DFT results

Compound; Symmetry; Case; Functional; Remark; Result; lab value
MoCr8; I4/mmm; -; PET-OMat-S (machine-learned potential); without LO-TO splitting; highest zone-center phonon frequency 343 cm⁻¹; -
RhPt2Zn; I4/mmm; neutral Pt vacancy, 32-atom cell; PBEsol+DMFT; -; "largest lasting moment of a d shell in the paramagnet 0.257 μB; largest instantaneous moment of a d shell 1.223 μB"; -
ordered ZnSe0.5Te0.5; P3m1, no. 156; Br on the Te site (site 4 of 4), 1 of 12 replaced; HSE06; doubtful; substitution energy 1.3 eV; -
Pd; R-3m, no. 166; (0001) face, 20.4 Å thick film; PBEsol; -; surface energy 1.6 J/m²; Pd (fcc, Fm-3m): mean surface energy 2.1 J/m²
Nb5WCN5; Cm, no. 8; neutral N vacancy (site 2 of 5), 36-atom simulation cell, with respect to the elemental phases; PET-MAD-S 1.6 (machine-learned potential); -; formation energy 1.9 eV; -
Mg2Rh; Cmcm, no. 63; (001) face, 13.4 Å thick film; HISS; -; density of states within about 0.2 eV of the Fermi level 0.271 states/eV per atom; -
La4YGa5; P4/mmm, no. 123; -; AM05; -; density of states within about 0.2 eV of the Fermi level 0.582 states/eV per atom; -
Ni4Au2Sn7; C2/m, no. 12; (100) face, 19.7 Å thick film; PBEsol; -; surface energy 1.0 J/m²; -